Computed values

(20-1) monoclinic LuCd4O(BO3)3 surface (space group Cm) by r²SCAN → surface energy 0.7 J/m²
(120) orthorhombic Rh8Zn5B4 surface (space group Cmmm) by r²SCAN → surface energy 1.8 J/m²
(310) orthorhombic HgZn2Te3 surface (space group Imm2) by r2SCAN+rVV10 → surface energy 0.4 J/m²
(211) tetragonal Zn2GeS4 surface (space group I-42m) by r²SCAN → surface energy 0.5 J/m²
(01-14) trigonal Ti6C5 surface (space group P-3m1) by GGA-PBEsol → surface energy 1.9 J/m²
(001) monoclinic BaGa4O7 surface (space group C2/c) by r²SCAN → surface energy 1.0 J/m²
(105) orthorhombic Ni4Sn surface (space group Imma) by r²SCAN → surface energy 1.6 J/m²
(12-32) rhombohedral Zr2RhAl3 surface (space group R-3m) by r²SCAN → surface energy 2.0 J/m²
1T-HfS2 (space group P-3m1), (0001) surface by r2SCAN+rVV10 → surface energy 0.2 J/m²
(101) orthorhombic Li2ZnF4 surface (space group Imma) by r²SCAN → surface energy 0.5 J/m²
monoclinic LaYO2(O2) (space group Cm), (201) slab by r²SCAN → surface energy 0.9 J/m²
(01-18) rhombohedral CdAlAsSe surface (space group R3m) by r²SCAN → surface energy 0.6 J/m²
(110) orthorhombic TiW5 surface (space group Cmmm) by r²SCAN → surface energy 3.5 J/m²
(331) Heusler Co2NbAl surface (space group Fm-3m) by r²SCAN → surface energy 2.9 J/m²
(011) monoclinic AlGe3C3N surface (space group Pm) by r²SCAN (remark: may be polar) → surface energy 2.3 J/m²
(211) orthorhombic CdGeAsP surface (space group I2_12_12_1) by r²SCAN → surface energy 0.7 J/m²